Simulation summary

Task: estimate the DFT-r2SCAN result for Sc4C3 (I-43d) (at 600 K).
Answer: phonon frequency below which 50% of the heat is carried 115 cm⁻¹ and phonon frequency below which 90% of the heat is carried 288 cm⁻¹

Task: estimate the r²SCAN+rVV10 result for tetragonal InAgGeSe4 (I-4) (absolute temperature 300 K).
Answer: phonon frequency below which 50% of the heat is carried 22 cm⁻¹ and phonon frequency below which 90% of the heat is carried 54 cm⁻¹

Q: What does DFT-r2SCAN give for SrVSeO6 (P-31c) (at 300 K)?
A: The phonon frequency below which 50% of the heat is carried is 69 cm⁻¹ and the phonon frequency below which 90% of the heat is carried is 172 cm⁻¹.

Q: What does DFT-r2SCAN give for LiMoO2(PO4) (P21/c) (at 300 K)?
A: The phonon frequency below which 50% of the heat is carried is 59 cm⁻¹ and the phonon frequency below which 90% of the heat is carried is 233 cm⁻¹.